Calculated properties

gas-phase formation of Ir(CH3)4F2 and Al(CH3)2F from Ir(CH3)3F3 and Al(CH3)3 via ligand exchange by PBE0-D3(BJ)//ωB97X-D3(BJ) (remark: not checked against measurements; part of the path wasn't followed, so the barrier may be higher; strong spin-orbit coupling is left out) → transition-state enthalpy at 298 K (relative to the separated reactants, doublet path) -67.8 kJ/mol
gas-phase ligand exchange between Ta(N(CH3)2)5 and SiH2Cl2 yielding Ta(N(CH3)2)4(SiHCl2) and HN(CH3)2 by ωB97M-V//ωB97X-D3(BJ) (remark: not checked against measurements) → transition-state enthalpy at 298 K (relative to the separated reactants, singlet path, step 2 of 2) 78.5 kJ/mol
bimolecular oxidative-addition reaction between Mo(CO)5(g) and HBr(g) producing MoHBr(CO)5(g) by PW6B95-D3(BJ)//ωB97X-D3(BJ) (remark: the same calculation in ωB97M-V missed its lab check on activation energies; part of the path wasn't followed, so the barrier may be higher) → transition-state enthalpy at 298 K (relative to the separated reactants, singlet path, step 2 of 2) -34.3 kJ/mol
gas-phase protolysis Pt(MeCp)(CH3)3 + HBr → Pt(MeCp)(CH3)2Br + CH4 by PW6B95-D3(BJ)//ωB97X-D3(BJ) (remark: the same calculation in ωB97M-V missed its lab check on activation energies) → transition-state enthalpy at 298 K (relative to the separated reactants, singlet path, step 1 of 2) 82.4 kJ/mol